Computed values

compound & symmetry & system & method & result \\
\hline
SnSi2Ge3 & C2221 & - & GFN1-xTB (tight binding) & volume 24.4 Å³ per atom \\
Bi$_2$Ni$_2$HfMg & I-42d, no. 122 & - & PET-OMat-S+D3(BJ) (machine-learned potential) & elastic constant C44 53.32 GPa; Poisson's ratio (Hill average) 0.254; longitudinal speed of sound in a polycrystal 4.060 km/s; transverse speed of sound in a polycrystal 2.332 km/s; elastic Debye temperature 286.3 K \\
AlAgO$_2$ & I-42d, no. 122 & (110) facet, 10.5 Å film & r²SCAN & surface energy 1.53 J/m² \\
GaIn$_5$P$_3$As$_3$ & Pm, no. 6 & Al dopant on an In site (site 2 of 5), 1 in 10 & r2SCAN+rVV10 & substitution energy -0.65 eV \\